When PtSi (space group Pm-3m, cubic) is calculated with PBE (remark: doubtful: it includes the strain energy of another functional's geometry), the energy per atom referenced to the Pnma structure is 452.8 meV atom⁻¹.